Simulation summary

CsIrSe2 in R3m, no. 160 by RPA@r²SCAN => heat of formation -0.73 eV per atom
CsGaSe2 in C2/c, no. 15 by PET-MAD-S 1.6 (machine-learned potential) => heat of formation -1.17 eV per atom
CuIn3P2Te2 in P-4m2, no. 115 by BLYP (remark: doubtful: it includes the strain energy of another functional's geometry) => heat of formation -0.27 eV per atom
VZrCN in R3m by MS1 => heat of formation -0.96 eV per atom
InGa5PBi5 in Pmm2, no. 25 by DFT (r2SCAN) => heat of formation -0.04 eV per atom
Ti3NbCu2 in P4/mmm by DFT (PBEsol) => heat of formation -0.02 eV per atom
SrCuGa2Sn in Imm2 by DFT (r2SCAN) => heat of formation -0.41 eV per atom
Cd6S4TeSe in Cm, no. 8 by r²SCAN-L => heat of formation -0.72 eV per atom
Sn3Si2Ge2C3 in Cm, no. 8 by DFT (PBEsol) => heat of formation 0.46 eV per atom
Sr4SSe3 in Pmmm, no. 47 by DFT (r2SCAN) => heat of formation -2.40 eV per atom
TiCo4Al3 in I4/mmm, no. 139 by AM05 (remark: doubtful: it includes the strain energy of another functional's geometry) => heat of formation -0.63 eV per atom
NiAgIn4 in P4/mmm, no. 123 by hybrid DFT (HSE06) => heat of formation -0.11 eV per atom
InGeO3 in P-31m by DFT (LDA) => heat of formation -1.75 eV per atom
SrZrAsPO8 in Cm, no. 8 by MACE-MPA-0 (machine-learned potential) => heat of formation -2.65 eV per atom
SrRh2Sn2 in I4/mmm, no. 139 by hybrid DFT (HSE06) (remark: doubtful: it includes the strain energy of another functional's geometry) => heat of formation -0.76 eV per atom
Na2RhO2F in P-3m1, no. 164 by DFT (r2SCAN) => heat of formation -1.92 eV per atom
MoNi3 in Pm-3n, no. 223 by DFT (PBEsol) => heat of formation -0.06 eV per atom
TaNbPt2S6Se2 in Cm, no. 8 by DFT (LDA) (remark: doubtful: it includes the strain energy of another functional's geometry) => heat of formation -0.70 eV per atom
MgHfAuZn in F-43m, no. 216 by DFT (PBEsol) => heat of formation -0.40 eV per atom
Y6P3Te2S in C2/m, no. 12 by PET-OMAD-S (machine-learned potential) => heat of formation -1.72 eV per atom
VFeCoGe in F-43m by DFT (r2SCAN) => heat of formation -0.20 eV per atom
LaTiPt2Ga in I-4m2 by r²SCAN+SOC => heat of formation -1.04 eV per atom
ScTa5 in Cmmm, no. 65 by hybrid DFT (HSE06) => heat of formation 0.14 eV per atom
NaSrP in P4/nmm, no. 129 by PET-OMat-S (machine-learned potential) => heat of formation -0.64 eV per atom